compound	symmetry	system	functional	frequency below which heat is carried (50%) [cm-1]	frequency below which heat is carried (90%) [cm-1]
rhombohedral lanthanum iron aluminum oxide (La2FeAlO6)	R-3	evaluated at temperature T = 300 K	r2SCAN+U	100	426
monoclinic FeTi2O5 (iron dititanate)	C2/c	evaluated at temperature T = 600 K	r2SCAN+U	83	331
orthorhombic ZnCa2AsP	Cmc2_1	evaluated at temperature T = 600 K	DFT (r2SCAN)	57	161
molybdenite (molybdenum disulphide)	P6_3/mmc	evaluated at temperature T = 300 K	r2SCAN+rVV10	104	165
monoclinic PtGeS4	C2/m	evaluated at temperature T = 300 K	r2SCAN+rVV10	64	139
rhombohedral LaCaAsSe	R3m	evaluated at temperature T = 600 K	r2SCAN+rVV10	65	117
omega-phase titanium	-	evaluated at temperature T = 600 K	DFT (r2SCAN)	170	234
trigonal MnMgTeO6	P-31c	evaluated at temperature T = 600 K	r2SCAN+U	95	196
cubic Cr3B7O13Br boracite	-	evaluated at temperature T = 600 K	r2SCAN+U	75	683
tetragonal SnCdCuAgSe4	I-4	evaluated at temperature T = 300 K	r2SCAN+rVV10	23	82
rhombohedral thallium terbium selenide (TlTbSe2)	R-3m	evaluated at temperature T = 600 K	r2SCAN+rVV10	34	143
monoclinic CuMgSe2O8	P2_1/c	evaluated at temperature T = 300 K	DFT (r2SCAN)	52	169
rhombohedral iron chromium oxide (FeCrO3)	R-3	evaluated at temperature T = 600 K	r2SCAN+U	95	246
orthorhombic strontium zirconium nitride (SrZr4N6)	Cmcm	evaluated at temperature T = 600 K	DFT (r2SCAN)	91	246
orthorhombic BaAl2S4 (barium thioaluminate)	Cccm	evaluated at temperature T = 600 K	r2SCAN+rVV10	80	266
orthorhombic SnO (stannous oxide)	Pmn2_1	evaluated at temperature T = 600 K	r2SCAN+rVV10	36	96
hexagonal Ba4OCl6 (barium oxychloride)	P6_3mc	evaluated at temperature T = 300 K	r2SCAN+rVV10	26	92
Bi4Te5S	Cm	at 300 K	r2SCAN+rVV10	20	66
CaLa2ZrO6	R3	at 300 K	DFT (r2SCAN)	46	90
hexagonal HfBaSi3O9	P-6c2	evaluated at temperature T = 300 K	DFT (r2SCAN)	48	280
monoclinic barium gold oxide (BaAuO2)	C2/m	evaluated at temperature T = 600 K	DFT (r2SCAN)	51	318
monoclinic calcium selenide (Ca6Se5)	C2/m	evaluated at temperature T = 600 K	r2SCAN+rVV10	58	118
tetragonal YInAs2O8	I-4m2	evaluated at temperature T = 600 K	DFT (r2SCAN)	72	242
Li3Sr2C6O6N6F	P63/m	at 300 K	DFT (r2SCAN)	72	161